1. bare NiSi(010), in the setting Pnma, whose b is the shortest axis, surface Ni atom (bonded to 4 Si, and to O of the adsorbate; 0.1 Å above the adsorbate-free surface's top heavy atom) beside intact adsorbed acetic acid, coverage 0.89 per nm²: PBEsol ΔSCF on r2SCAN+rVV10 geometries (remark: its lab check passed, but had no case like this; the thin slab distorts; the surface is metastable, as it has a lower form; at best metastable, as a reacted form is lower) ΔEB(Ni 2p3/2) relative to the substrate line -0.93 eV